DFT results

Q: What does r²SCAN+rVV10 give for a free-standing La₂O₃ (0001) thin film of 6 cation layers (hexagonal, P-3m1) (1 yttrium in place of lanthanum per 53 Å² cell, second cation layer, clean surfaces, 2×2, Miller indices from a 3.9×3.9×6.1 Å cell) (remark: not checked against measurements)?
A: The layer-resolved mean bond-vector change on doping, cation layer 1 from the dopant side is 0.24 angstrom, the layer-resolved mean bond-vector change on doping, cation layer 2 from the dopant side is 0.20 angstrom, the layer-resolved mean bond-vector change on doping, cation layer 3 from the dopant side is 0.04 angstrom, the layer-resolved mean bond-vector change on doping, cation layer 4 from the dopant side is 0.02 angstrom, the layer-resolved mean bond-vector change on doping, cation layer 5 from the dopant side is 0.01 angstrom and the layer-resolved mean bond-vector change on doping, cation layer 6 from the dopant side is 0.01 angstrom.

Task: estimate the r²SCAN+rVV10 result for a freestanding (001)-oriented Hf₀.₅Zr₀.₅O₂ thin film 6 cation layers thick, cut from the ferroelectric orthorhombic Pca2_1 phase (polar axis c, Hf and Zr in alternate planes, 1×2 cell, with 2 × (OH⁻ added on the positive face and H⁺ added on the negative face), doped with 1 Ce for Hf per 53 Å² cell, dopants in the middle layers) (remark: not checked against measurements).
Answer: dopant-induced mean bond-vector change of cation layer 1 (layers counted from the polarization's positive face) 0.01 angstrom, dopant-induced mean bond-vector change of cation layer 2 (layers counted from the polarization's positive face) 0.01 angstrom, dopant-induced mean bond-vector change of cation layer 3 (layers counted from the polarization's positive face) 0.04 angstrom, dopant-induced mean bond-vector change of cation layer 4 (layers counted from the polarization's positive face) 0.11 angstrom, dopant-induced mean bond-vector change of cation layer 5 (layers counted from the polarization's positive face) 0.10 angstrom and dopant-induced mean bond-vector change of cation layer 6 (layers counted from the polarization's positive face) 0.05 angstrom

Q: What does r²SCAN+rVV10 give for a free-standing (001) film of 6 cation layers cut from monoclinic (P21/c) ZrO2 (2×1 cell, bare, doped with 1 Nb for Zr and 1 N for O per 54 Å² cell, dopants in the second cation layer) (remark: not checked against measurements)?
A: The layer-resolved mean bond-vector change on doping, cation layer 1 from the dopant side is 0.21 angstrom, the layer-resolved mean bond-vector change on doping, cation layer 2 from the dopant side is 0.24 angstrom, the layer-resolved mean bond-vector change on doping, cation layer 3 from the dopant side is 0.08 angstrom, the layer-resolved mean bond-vector change on doping, cation layer 4 from the dopant side is 0.03 angstrom, the layer-resolved mean bond-vector change on doping, cation layer 5 from the dopant side is 0.01 angstrom and the layer-resolved mean bond-vector change on doping, cation layer 6 from the dopant side is 0.01 angstrom.

Q: What does r²SCAN+rVV10 give for a freestanding (100)-oriented ZrO₂ thin film 6 cation layers thick, cut from the ferroelectric orthorhombic Pca2_1 phase (P ∥ c, bare 1×2 surface cell (51 Å²), 1 Ge_Zr in the middle of the film) (remark: not checked against measurements; includes the doped film's leaving its phase)?
A: The dopant-induced mean bond-vector change of cation layer 1 (counted from each surface and averaged over both faces) is 0.21 angstrom, the dopant-induced mean bond-vector change of cation layer 2 (counted from each surface and averaged over both faces) is 0.36 angstrom and the dopant-induced mean bond-vector change of cation layer 3 (counted from each surface and averaged over both faces) is 0.41 angstrom.

Task: estimate the r²SCAN+rVV10 result for a vacuum-separated HfO₂ (101) slab containing 6 cation planes and constructed from the tetragonal structure (space group P42/nmc) (La substituting Hf (1) and F substituting O (1) per 45 Å² surface cell, in the second cation layer, bare, hkl referred to 3.6 × 3.6 × 5.2 Å) (remark: not checked against measurements; the doped film is only metastable).
Answer: layer-resolved mean bond-vector change on doping, cation layer 1 from the dopant side 0.60 angstrom, layer-resolved mean bond-vector change on doping, cation layer 2 from the dopant side 0.45 angstrom, layer-resolved mean bond-vector change on doping, cation layer 3 from the dopant side 0.12 angstrom, layer-resolved mean bond-vector change on doping, cation layer 4 from the dopant side 0.03 angstrom, layer-resolved mean bond-vector change on doping, cation layer 5 from the dopant side 0.01 angstrom and layer-resolved mean bond-vector change on doping, cation layer 6 from the dopant side 0.01 angstrom

Q: What does r²SCAN+rVV10 give for a slab model of the monoclinic Hf₀.₅Zr₀.₅O₂ (111) surface (P21/c, free-standing, 6 cation layers) (Hf and Zr in alternate planes, bare, doped with 1 Ge for Hf per 49 Å² cell, dopants in the outermost cation layer) (remark: not checked against measurements; includes a lasting rearrangement of the host)?
A: The layer-resolved mean bond-vector change on doping, cation layer 1 from the dopant side is 0.55 angstrom, the layer-resolved mean bond-vector change on doping, cation layer 2 from the dopant side is 0.12 angstrom, the layer-resolved mean bond-vector change on doping, cation layer 3 from the dopant side is 0.05 angstrom, the layer-resolved mean bond-vector change on doping, cation layer 4 from the dopant side is 0.02 angstrom, the layer-resolved mean bond-vector change on doping, cation layer 5 from the dopant side is 0.01 angstrom and the layer-resolved mean bond-vector change on doping, cation layer 6 from the dopant side is 0.00 angstrom.

Task: estimate the r²SCAN+rVV10 result for an unsupported w-AlN(0001) film (P6_3mc, 7 cation layers) (2×2 supercell, 3 × (OH⁻ on the +P face, H⁺ on the −P face), 1 Y_Al per 33 Å² cell in the outermost +P cation layer) (remark: not checked against measurements; includes a lasting rearrangement of the host).
Answer: dopant-induced mean bond-vector change of cation layer 1 (layers counted from the polarization's positive face) 0.73 angstrom, dopant-induced mean bond-vector change of cation layer 2 (layers counted from the polarization's positive face) 0.12 angstrom, dopant-induced mean bond-vector change of cation layer 3 (layers counted from the polarization's positive face) 0.04 angstrom, dopant-induced mean bond-vector change of cation layer 4 (layers counted from the polarization's positive face) 0.01 angstrom, dopant-induced mean bond-vector change of cation layer 5 (layers counted from the polarization's positive face) 0.00 angstrom and dopant-induced mean bond-vector change of cation layer 6 (layers counted from the polarization's positive face) 0.00 angstrom

Q: What does r²SCAN+rVV10 give for a slab model of the monoclinic HfO₂ (001) surface (P21/c, free-standing, 6 cation layers) (2×1 lateral cell (53 Å²), no adsorbates, 1 substitutional Ti at Hf sites, dopants in cation layer 1 from the surface) (remark: not checked against measurements; includes a lasting rearrangement of the host)?
A: The layer-resolved mean bond-vector change on doping, cation layer 1 from the dopant side is 0.47 angstrom, the layer-resolved mean bond-vector change on doping, cation layer 2 from the dopant side is 0.18 angstrom, the layer-resolved mean bond-vector change on doping, cation layer 3 from the dopant side is 0.05 angstrom, the layer-resolved mean bond-vector change on doping, cation layer 4 from the dopant side is 0.02 angstrom, the layer-resolved mean bond-vector change on doping, cation layer 5 from the dopant side is 0.01 angstrom and the layer-resolved mean bond-vector change on doping, cation layer 6 from the dopant side is 0.00 angstrom.